Calculated properties

non-crystalline InGaZnO4 formed by cooling at 270 kelvin per picosecond, In atom (bonded to 4 O; to 6 O without the defect; 3.01 Å from the defect) at interstitial H (charge +1; as a hydroxyl; nearest metals Ga at 2.4 Å, Ga at 2.6 Å, In at 2.7 Å, In at 2.8 Å and Ga at 2.9 Å) / DFT (r2SCAN) (remark: such values missed their lab check, which had only other elements; a learned potential made the glass) / quadrupole coupling C_Q of ¹¹⁵In: 266 MHz / field-gradient asymmetry η: 0.38